crystal; space group; case; method; remark; result
low-density amorphous InGaZnO4 (4.75 g/cm³); -; "O atom (bonded to 2 In and 1 Ga; 3.33 Å from the defect) at interstitial H (charge -1; as a hydroxyl; nearest metals Zn at 2.5 Å, In at 2.8 Å, Ga at 2.9 Å, In at 2.9 Å and Ga at 3.5 Å)"; HSE06 on r2SCAN geometries; "such values missed their lab check; a learned potential made the glass; it may ionize in a larger cell; metals trap two of the electrons, and in HSE06 such forms are almost never as stable as charge +1; includes a lasting rearrangement of the glass"; ¹⁷O quadrupolar coupling constant C_Q 5.35 MHz
the reaction Ru(cymene)(chd)* → Ru(cyclo[C(C(CH3)2)CHCHC(CH3)CHCH])(chd)* + H* on Ru(0001) precovered with 5.7 NH per nm²; -; 1.59 nm² cell, chd: 1,3-cyclohexadiene, cymene: p-cymene; optB88-vdW//rev-vdW-DF2; "the same calculation in rev-vdW-DF2 missed its lab check on clean surfaces' barriers; the barrier may be too high, as the path starts above the reactants' lowest state; it binds differently on the clean surface"; ETS(covered) − ETS(clean), both relative to the gas phase 1.19 eV
pristine (110) facet of Mo; -; ordered monolayer of the phosphonic acid C6H7O3P (R-PO(OH)2 → RPO3H* + ½ H2, R = phenyl), 4.77 molecules/nm², 2 per cell; optB88-vdW on rev-vdW-DF2 geometries; "this kind of calculation missed its lab check; such changes were mostly too negative; noisy by about 0.05 eV"; work-function modification Δϕ due to the coating -2.70 eV
dissociation of adsorbed Ir(CH3C(O)CC(CH3)O) into Ir* and CH3C(O)CC(CH3)O* on Ir(211); -; -; RPBE//rev-vdW-DF2; no saddle, and the path may rise further; barrier along the proposed path, relative to the adsorbed reactant 0.05 eV
N on O's site in amorphous In-Ga-Zn oxide (In:Ga:Zn = 1:4:1); -; charge +1, as N bonded to an O, with O bonded to Ga at 1.88 Å, Zn at 2.05 Å, and N bonded to Zn at 1.85 Å, Ga at 1.85 Å; r²SCAN; a learned potential made the glass; "interatomic distance of the O–N bond 1.505 Å; harmonic frequency of the defect's highest localized mode with the host clamped 821 cm⁻¹; net atomic charge of that O from Bader analysis -0.89 e; net atomic charge of that N from Bader analysis -0.83 e"
O diffusion into the Si-terminated Mo3Si(110) surface; -; 1.5 oxygen atoms nm⁻², surface to subsurface (depth ≤ 2.15 Å), most stable site in each region; r2SCAN+rVV10 + harmonic transition-state theory on rescaled rev-vdW-DF2 geometries and vibrations; not checked against measurements; "log₁₀[k(200 °C)/s⁻¹] -21.1; log₁₀[k(300 °C)/s⁻¹] -15.2; log₁₀[k(400 °C)/s⁻¹] -11.0"
wurtzite GaN with 12.5% Sc on the cation sublattice; -; cell and ions relaxed to zero stress, single Ga42Sc6N48 SQS cell; r2SCAN+rVV10; not checked against measurements; kt^2 3.4 %
amorphous In-Ga-Zn-O (In:Ga:Zn = 1:1:2); -; H on metal at an O vacancy holding one H (charge +1); LAK on r2SCAN geometries; "such values missed their lab check, which had only other elements; a learned potential made the glass; some sites include a lasting rearrangement of the glass"; "²H C_Q magnitude (mean of 17 sites) 0.056 MHz; lowest absolute value of C_Q(²H) across 17 sites 0.035 MHz; unsigned quadrupolar coupling C_Q of the ²H nucleus, greatest value among 17 sites 0.085 MHz; ²H NQCC (C_Q) magnitude scatter (1σ, N = 17 sites) 0.015 MHz"
silicon vacancy (V_Si) in the vicinity of the Si(001)-Si4O5N2 interface; -; 0.6 Å into the Si from interface 2, at a site bonded to 2 O + 2 Si, Fermi level at the VBM of Si, against Si; HISS; "one site in one model; the defect moves or rebonds away from this site; includes a wider rearrangement of the stack; probably a metastable form; not checked against measurements"; formation energy of the -1 charge state 4.92 eV
OH-terminated amorphous SiO2 (4.1 OH nm⁻²); -; "etch step (*O)SiF3 + H2(g) → *OH + SiHF3(g) (H2 breaking the last Si-O back bond; once the site has reacted with 2 HF), at the silicon atom originally bound to fluorine at 1.56, 1.57 and 1.57 Å and to oxygen at 1.60 Å, with the 1.60 Å bond being cleaved, 1.45 nm² slab model"; rev-vdW-DF2//r2SCAN+rVV10; "not checked against measurements; a better way to the gas may need less; one patch of a glass that a learned potential made; one site of one small amorphous model; the surface is metastable, as it has a lower form"; energy required to desorb the volatile reaction product 0.38 eV
gaseous RhCl(OH); -; name: chloro(hydroxo)rhodium; ωB97X-D3(BJ); -; "Rh–Cl separation 2.211 Å; Rh–O separation 1.867 Å; angle subtended at Rh by Cl and O 176 deg"
slab model of the orthorhombic Pca21 HfO2 (001) surface (free-standing, 8 cation layers); -; polar axis [001], clean surfaces, cell relaxed in plane, unrelaxed areas, surfaces named by the polarization before relaxation; one-shot HSE06 on r2SCAN+rVV10 orbitals and geometries; "not checked against measurements; the film left that phase as it relaxed, and what it became depends on the search"; "surface excess energy per unit area relative to the parent crystal, averaged over both sides 1.120 J m⁻²; energy with respect to the bulk monoclinic (P21/c) phase 300.7 meV per cation"
gas-phase reaction SiI2(CH3)2 → SiI2CH2 + CH4; -; -; CCSD(T)//PBE0-D3(BJ); the same calculation in ωB97M-V missed its lab check on main-group barriers; activation enthalpy of an individual reaction step at 298 K 388.1 kJ/mol
the reaction Al(acac)I* → Al(acac)* + I* on Al/Rh-terminated RhAl(110); -; acac: acetylacetonate; harmonic transition-state theory on rev-vdW-DF2; "this method missed its lab check on barriers; an earlier saddle may be higher"; lg(k_rev/s⁻¹) at 300 °C, site-normalised, unit coverages 10.0
gas-phase dissociation SnH2(NH3)⁺ → SnH2⁺ (as loosely held pieces) + NH3; -; -; ωB97M-V//ωB97X-D3(BJ); not checked against measurements; 0 K dissociation energy 1.23 eV
gas-phase dissociation IrCp(C2Me2)⁺ → IrCp⁺ + MeC≡CMe; -; C2Me2: 2-butyne; ωB97M-V//ωB97X-D3(BJ); not checked against measurements; 0 K dissociation energy 3.44 eV
the gas-phase dissociative ionization e⁻ + n-Si4H10 → Si2H5⁺ + Si2H5 + 2 e⁻; -; parent molecule: tetrasilane; r2SCAN-D4//ωB97X-D3(BJ); not checked against measurements; thermochemical threshold at 0 K 10.77 eV
hydroxylated m-ZrO2(-111) with 4.5 bridging OH/nm²; -; trichloro(cyclopentadienyl)hafnium adsorbed, A = 1.33 nm² per cell; r2SCAN+rVV10; "not checked against measurements; includes a rearrangement of the surface"; energy of molecular adsorption, with negative values meaning bound -2.94 eV
wurtzite GaN; #186; Si interstitial defect, q = +4, n_def = 1 × 10²⁰ cm⁻³, no scattering by free carriers; PBEsol (partly with r2SCAN force constants) + T-matrix and Boltzmann transport; "the same calculation in r2SCAN missed its lab check on dopants that give free carriers; the defect's scattering is probably a little low"; "mean defect-induced phonon scattering rate at 1 THz 0.21 ns⁻¹; mean defect-induced phonon scattering rate at 1.5 THz 1.3 ns⁻¹; mean defect-induced phonon scattering rate at 2 THz 6.5 ns⁻¹; mean defect-induced phonon scattering rate at 3 THz 130 ns⁻¹; mean defect-induced phonon scattering rate at 4 THz 140 ns⁻¹; mean defect-induced phonon scattering rate at 6 THz 170 ns⁻¹"
Br2 on unpassivated NiSi(010) in Pnma notation (short axis = b); -; coverage 0.89 per nm², reacted: split into 2 × Br (on Si), 1 Br-Br bond opened; vdW-DF2; "not checked against measurements; the thin slab distorts; the surface is metastable, as it has a lower form"; reactive chemisorption energy, gas-phase reference (negative = exothermic) -3.46 eV
Si dangling bond (backed by three N) with added Br near the interface of SiO2 on Si3N4; -; 2.0 Å into the a-Si3N4 from interface 1; HSE06; "one site in one model; shallow levels aren't counted; a lower structure may be missing"; equilibrium charge state over the entire bandgap of amorphous Si3N4 0.00 e
tetragonal Ti2N; #136; Si_i diffusion; r²SCAN; "not checked against measurements; a lower, disordered structure isn't counted"; "migration barrier Em (∥ [001]) 0.36 eV; migration energy for three-dimensional diffusion 2.40 eV; dissolution energy of Si at the rate-limiting saddle point (reference: bulk silicon) 3.41 eV; true interstitial energy above the ground-state configuration on a host lattice site 0.18 eV; interstitial migration energy Em along a path that never takes a substitutional site 0.18 eV"
amorphous In-Ga-Zn-O (In:Ga:Zn = 3:1:2); -; "In atom (neighbours O at 2.08, 2.10, 2.17, 2.17 and 2.25 Å; nearest metal In at 2.98 Å; 2.09 Å from the defect) at an O vacancy (charge +1; the missing O was bonded to 2 In and 1 Ga; nearest metals In at 1.9 Å, In at 2.1 Å, Ga at 2.3 Å, In at 3.3 Å and In at 3.7 Å)"; LAK on r2SCAN geometries; "not checked against measurements; a learned potential made the glass; it may ionize in a larger cell; the isotropic part lacks core polarization; this form is never the stable one in HSE06"; "¹¹⁵In isotropic hyperfine coupling constant 952 MHz; smallest-magnitude principal value of the ¹¹⁵In hyperfine tensor 899 MHz; intermediate-magnitude principal value of the ¹¹⁵In hyperfine tensor 901 MHz; principal ¹¹⁵In hyperfine coupling constant of greatest magnitude 1055 MHz"
hexagonal MoS2; #194; 2H polytype, [2-1-10] uniaxial tension, all other stress components zero; r2SCAN+rVV10; the structure may change to another form before the highest stress; "separation of the molybdenum–sulfur neighbours most extended by the load at 15.3% applied tensile strain 2.493 Å; separation of the molybdenum–sulfur neighbours most extended by the load at 15.6% applied tensile strain 2.495 Å; separation of the molybdenum–sulfur neighbours most extended by the load at 15.9% applied tensile strain 2.496 Å; separation of the molybdenum–sulfur neighbours most extended by the load at 16.2% applied tensile strain 2.499 Å; separation of the molybdenum–sulfur neighbours most extended by the load at 16.9% applied tensile strain 2.501 Å; separation of the molybdenum–sulfur neighbours most extended by the load at 17.5% applied tensile strain 2.503 Å"
N-covered NiAl(110) at a coverage of 4.3 N atoms/nm², starting from the clean surface; -; surface area of 0.92 nm² per cell; r2SCAN+rVV10; a rebuilt layer, which a real surface needn't reach; "mean Bader charge of added N bonded to 3 Al -2.37 e; mean bonded N-Al interatomic distance, added N attached to 3 Al 1.821 Å"
amorphous In-Ga mixed oxide with a molar In-to-Ga ratio of 1:5; -; "In atom (bonded to 6 O; 2.98 Å from the defect) at interstitial H (charge +1; as a hydroxyl; nearest metals Ga at 2.4 Å, Ga at 2.5 Å, In at 2.5 Å, Ga at 2.8 Å and Ga at 2.9 Å)"; LAK on r2SCAN geometries; "such values missed their lab check, which had only other elements; a learned potential made the glass"; ¹¹⁵In quadrupole coupling C_Q (eQV_zz/h) 275 MHz
Cl substituting for Al at the metastable form of the coincidence interface of Al3Sc(111) with N-terminated wurtzite AlN(000-1); -; 1 solute per 1.16 nm², 4:13 surface unit cell match, twist angle 13.9°, AlN strain 3.2% and 3.2%; RPBE; "not checked against measurements; an idealized interface, with no sites tried inside the AlN; the clean interface may be only metastable; the solute relaxes over 1 Å off that site"; solute segregation energy to the energetically preferred site from a substitutional site in bulk Al3Sc (negative if bound) -2.08 eV
clean Si(001)-2×1 (4-dimer supercell); -; reaction SiH2Cl2(g) → SiHCl2* + H* (dissociative adsorption) at the two atoms of one dimer (bare Si and bare Si), A = 1.18 nm² per surface cell; HSE06-D3(BJ)//r2SCAN+rVV10; "r2SCAN+rVV10 missed its lab check on barriers; a barrierless path may exist"; "activation barrier relative to the adsorbed state 0.34 eV; apparent barrier referenced to separated reactants -0.26 eV; ΔE‡_rev 2.36 eV; effective energy barrier (largest climb from any state to any later state on the path) 0.34 eV"
Σ21 (111) twist grain boundary in rock-salt MgO; -; -; PBEsol; "from thin grains and few k-points, so it can be tenths of an eV off; the two grains' band edges are offset, which narrows the gap"; "highest occupied level vs. bulk VBM 0.04 eV; lowest unoccupied level relative to the bulk CBM -0.03 eV"
reaction Al(Me-amd)Cl* → Al(Me-amd)* + Cl* on Al-terminated RuAl(100); -; Me-amd: N,N'-dimethylacetamidinate; r2SCAN+rVV10//rev-vdW-DF2; "the same calculation in rev-vdW-DF2 missed its lab check; the top lies below the separated reactants or products"; energy barrier for the surface reaction from the adsorbed initial state 0.39 eV
amorphous Al2O3 surface with an OH density of 7.2 nm⁻²; -; reaction O-H* + PH2(tBu) → O-PH(tBu)* + H2 (PH2(tBu) = (tert-butyl)phosphine), A = 1.11 nm² per cell; ωB97M-V//r2SCAN+rVV10; "not checked against measurements; one patch of a glass that a learned potential made; the slab has a lower form"; "ΔEr for forming the adsorbed products from the non-interacting reactants -0.58 eV; overall reaction energy, separated reactants to separated products -0.51 eV; byproduct desorption energy, E_des 0.07 eV"
Ti(0001) with 5.1 Cl per nm² on its terrace; -; etch step *TiCl2 + *Cl → TiCl3(g) (the Ti is an adatom, and takes Cl from the terrace), 1.19 nm² cell; r2SCAN+rVV10; r2SCAN+rVV10's magnetism here may be an artefact; "interatomic Ti-Cl distance in the activated complex (bond made by the reaction) 3.03 Å; Ti–Cl separation at the saddle point (shortest of 3 bonds broken in the reaction) 2.44 Å; length of the longest of 3 scissile Ti-Cl bonds in the transition-state geometry 4.65 Å; lower bound on the imaginary frequency of the transition state 52 cm⁻¹"